Calculated properties

Task: estimate the r2SCAN result for cleavage through a sheet of Ge on Si sites in the (111) plane of Si [Fd-3m] (3.9 Ge per nm² or 1 per 2 primitive cells of the plane, neutral cell, cut between atomic planes 2.36 Å apart) (remark: not checked against measurements; may depend on the slab's thickness; less certain, as the guest may lift the face's reconstruction).
Answer: change in the relaxed work of separation per Ge atom (its segregation energy from the crystal to the new surface, negative if it embrittles) -0.23 eV, relative change in the relaxed work of separation (from the pure crystal's) -4.7 % and relaxed work of separation (both faces together) 2.89 J/m²